Simulation summary

appearance of O⁺ from gaseous TeOCl2 under electron impact (co-products: TeCl2 + 2 e⁻) by ωB97M-V//ωB97X-D3(BJ) (remark: not checked against measurements) → thermodynamic energy threshold E_thr at 0 K 17.32 eV